Simulation summary

r²SCAN predicts that Zr2As2O in C2/m has a calculated energy gap of 0.00 eV.